Crystal; System; Theory; Highest Cl Hirshfeld spin population; Spin population (Hirshfeld) of the iodine atom
gaseous ScCl2I⁺; doublet, cation of: dichloroiodoscandium; ωB97X-D3(BJ); 0.17; 0.82